Computed values

Calculations on GdO₂ (C2/m) with HSE06 yield a net spin moment of 0.0 μB/atom.
Calculations on AlNi₆Si (P4/mmm) with r²SCAN yield a heat of formation of -0.4 eV atom⁻¹.
With r²SCAN, we obtain for SnFeW₂ (P2/m) (remark: the magnetic order is undecided) a largest site-resolved magnetic moment of 2.65 μ_B, a spontaneous magnetization of 0.41 T, an absolute DOS spin polarization at E_F of 7 % and an energy advantage of parallel spin alignment over the best alternative arrangement of 0.0 meV per magnetic atom.
Calculations on BaAu₂As₂O₈ (P1̄) with HSE06 yield a calculated band-gap energy of 2.5 eV.
With r2SCAN, from the elastic constants, we obtain for orthorhombic lanthanum yttrium oxide (Pnma) a polycrystalline longitudinal sound velocity of 6.21 km/s, a polycrystalline transverse sound velocity of 3.29 km/s and a Debye temperature θ_D calculated from elastic constants of 441 K.
With r²SCAN, we obtain for TaTiAlO₆ (P321) a Debye-averaged speed of sound of 4.90 km/s, a maximum sound velocity over all directions of 8.28 km/s, a speed of the slowest acoustic mode in its slowest direction of 4.03 km/s, a longitudinal acoustic impedance of the polycrystalline aggregate of 51.2 MRayl and a Cahill–Watson–Pohl κ_L,min at T = 300 K of 1.48 W m-1 K-1.
Calculations on AgPd₃H₄ (Fm3̄m) with r²SCAN yield a D_calc of 9.09 g/cm^3, a formation energy with respect to competing phases of 36 meV/atom, an E_coh of 3.12 eV atom⁻¹ and a D(E_F) of 0.25 per eV per atom.
Calculations on ZrGeO4 (I41/a) with AFQMC on cohesion (with the RPA's size correction) yield an E_coh (AFQMC) of 6.39 eV atom⁻¹ and a relative correlation contribution to the cohesive energy of 36 %.
Calculations on TcCCl₇ (P1̄) with r2SCAN+rVV10 yield a heat of formation of -0.7 eV atom⁻¹.
With r²SCAN, we obtain for VTi₃N₄ (R3̄m) a largest site-resolved magnetic moment of 1.37 μ_B, a spontaneous magnetization of 0.00 T, an absolute DOS spin polarization at E_F of 0.00 % and an energy advantage of parallel spin alignment over the best alternative arrangement of -178 meV per magnetic atom.
Calculations on NiTiSi (P6̄2m) with r²SCAN (remark: the magnetic order is undecided) yield a net spin moment of 0.0 μB/atom.
With r²SCAN, we obtain for Ba2CaMgSi2 (Pmc21) a D_calc of 3.59 g/cm^3 and an E_coh of 3.34 eV atom⁻¹.
With r²SCAN, we obtain for AlNb3O6 (R-3c) a heat of formation of -2.7 eV atom⁻¹.
With r2SCAN+rVV10, we obtain for Sb₃S₄ (P2₁/c) a calculated band-gap energy of 0.9 eV.
With r²SCAN, we obtain for Ta₂Os₈Th₁₁B₂O₂₀ (P4/mmm) a compression modulus of 216 GPa.
With r²SCAN, we obtain for MgPtGa (P63/mmc) a relative energy of the MgAgAs-type (half-Heusler) polymorph of 37 meV/atom.
With r2SCAN+U, we obtain for NbCr₂O₆ (P4̄2₁m) (remark: the magnetic order is undecided) a largest site-resolved magnetic moment of 2.27 μ_B, a spontaneous magnetization of 0.62 T, an absolute DOS spin polarization at E_F of 100 % and an energy advantage of parallel spin alignment over the best alternative arrangement of 0.2 meV per magnetic atom.
Calculations on ZnBeAlSi2BN6 (P1) with r²SCAN yield a compression modulus of 243 GPa.
Calculations on GeTeS₄ (P1) with r2SCAN+rVV10 yield a calculated smallest valence-to-conduction band separation at the same k-point of 0.56 eV.
With HSE06, we obtain for Ru₂MnO₆ (P4₂/mnm) a mean AM spin splitting at the HSE06 level of 0.031 eV.
With r2SCAN+U, we obtain for RhNiSr₂O₆ (Fm3̄m) a largest site-resolved magnetic moment of 1.70 μ_B, a spontaneous magnetization of 0.00 T and an energy advantage of parallel spin alignment over the best alternative arrangement of -3 meV per magnetic atom.
Calculations on Ni₂Ta₄ZnCu₉S₁₆ (I4̄2m) with r²SCAN yield a heat of formation of -0.7 eV atom⁻¹.
Calculations on the Sc₃SiB₄(101̄2) surface (P6̄m2) with r²SCAN yield an E_surf of 1.9 J m-2.
Calculations on WTi₂O₆ (P2/m) with r2SCAN+U yield an average volume per atom of 11 Å³/atom.